First-principles data

wurtzite gallium mononitride, Si–N complex (Si_Ga–N_i), charge +1, spin 1/2, about Cs symmetry, nucleus: Ga with 4 N at 1.93 to 1.95 Å, 4.55 Å from the atom with the most spin, mean of 2 alike by HSE06 -> ⁶⁹Ga nuclear quadrupole coupling eQV_zz/h -5.58 MHz, quadrupole asymmetry parameter 0.49, N↑ − N↓ in the atom's Voronoi cell 0.002 electrons, p-orbital spin population in the atom's PAW sphere 0.002 electrons
beta-gallium sesquioxide, Li–vacancy complex (Li_Ga–V_O), charge +1, spin 1/2, on the Ga site with 4 O at a mean 1.84 Å and the O site with 3 Ga at a mean 1.91 Å, about C1 symmetry, nucleus: Ga with 4 O at 1.83 to 1.86 Å, 3.34 Å from the atom with the most spin by HSE06 -> ⁶⁹Ga nuclear quadrupole coupling eQV_zz/h 17.2 MHz, quadrupole asymmetry parameter 0.80, N↑ − N↓ in the atom's Voronoi cell -0.002 electrons, local s-channel spin population (PAW-sphere projection) -0.001 electrons, p-orbital spin population in the atom's PAW sphere -0.002 electrons, d-projected spin magnetization within the atom's PAW sphere 0.001 electrons